Compound, Symmetry, Theory, Result
CsCmO3, Pm-3m, DFT-r2SCAN, mean Bader charge (Cs) 0.83 e; mean Bader charge (Cm) 2.35 e; mean Bader charge (O) -1.06 e
tetragonal Ga(NO2)(NO3)4, I-4, r2SCAN+rVV10, mean Bader charge (Ga) 1.99 e; mean Bader charge (N) 0.93 e; mean Bader charge (O) -0.48 e
tetragonal V2CoIr2CuAl2, P-4m2, DFT-r2SCAN, mean Bader charge (V) 1.21 e; mean Bader charge (Co) -0.42 e; mean Bader charge (Ir) -2.81 e; mean Bader charge (Cu) -0.43 e; mean Bader charge (Al) 2.03 e
orthorhombic SrCaGe, Pnma, DFT-r2SCAN, mean Bader charge (Sr) 1.30 e; mean Bader charge (Ca) 1.29 e; mean Bader charge (Ge) -2.58 e
monoclinic Sr2PbPtO6, P21/c, DFT-r2SCAN, mean Bader charge (Sr) 1.63 e; mean Bader charge (Pb) 2.05 e; mean Bader charge (Pt) 1.62 e; mean Bader charge (O) -1.15 e
orthorhombic Sr2InGeS5, Cmc21, DFT-r2SCAN, mean Bader charge (Sr) 1.57 e; mean Bader charge (In) 1.37 e; mean Bader charge (Ge) 1.13 e; mean Bader charge (S) -1.13 e
cubic Ti2MoCo, Fm-3m, DFT-r2SCAN, mean Bader charge (Ti) 1.20 e; mean Bader charge (Mo) -1.08 e; mean Bader charge (Co) -1.32 e
CuI-V, -, r2SCAN+rVV10, mean Bader charge (Cu) 0.36 e; mean Bader charge (I) -0.36 e
triclinic KVH2Cl8, P-1, r2SCAN+rVV10, mean Bader charge (K) 0.89 e; mean Bader charge (V) 2.01 e; mean Bader charge (H) 0.37 e; mean Bader charge (Cl) -0.45 e
triclinic Yb2Cu3(TeO3)4Cl4, P-1, r2SCAN+U+rVV10, mean Bader charge (Yb) 2.24 e; mean Bader charge (Cu) 1.18 e; mean Bader charge (Te) 2.36 e; mean Bader charge (Cl) -0.62 e; mean Bader charge (O) -1.25 e
Pd5TeSe8, Cm, DFT-r2SCAN, mean Bader charge (Pd) 0.27 e; mean Bader charge (Te) 0.20 e; mean Bader charge (Se) -0.19 e
orthorhombic Na3Sr(O2)4, Fmmm, DFT-r2SCAN, mean Bader charge (Na) 0.90 e; mean Bader charge (Sr) 1.63 e; mean Bader charge (O) -0.54 e
GdCrRuO6, Cc, r2SCAN+U, mean Bader charge (Gd) 2.28 e; mean Bader charge (Cr) 2.08 e; mean Bader charge (Ru) 2.14 e; mean Bader charge (O) -1.08 e
orthorhombic Tb3NiGe2, Pnma, DFT-r2SCAN, mean Bader charge (Tb) 1.43 e; mean Bader charge (Ni) -0.93 e; mean Bader charge (Ge) -1.68 e
Cs2AgPdBr5, P4/mmm, r2SCAN+rVV10, mean Bader charge (Cs) 0.85 e; mean Bader charge (Ag) 0.56 e; mean Bader charge (Pd) 0.41 e; mean Bader charge (Br) -0.53 e
tetragonal MgPd5Se, P4/mmm, DFT-r2SCAN, mean Bader charge (Mg) 1.62 e; mean Bader charge (Pd) -0.30 e; mean Bader charge (Se) -0.13 e